Simulation summary

| Crystal | System | Functional | Remark | Saddle-point energy relative to the isolated reactants [eV] |
|---|---|---|---|---|
| amorphous HfO2 with 6.7 OH per 100 Å² of surface | reaction [C3H4F3S]* + HfCl4 → Cl* + [C3H4F3S]HfCl3 at a full inhibitor layer of CF3C2H4SH (bound by CF3C2H4SH + OH* → C3H4SF3* + H2O; 3.3 per nm²), less one molecule per cell,, simulation cell cross-section 1.19 nm² | ωB97M-V//r2SCAN+rVV10 | not checked against measurements; from a constrained structure, not a true saddle; one patch of a glass that a learned potential made; the constraint may raise the top; the products lie above the transition state | 0.00 |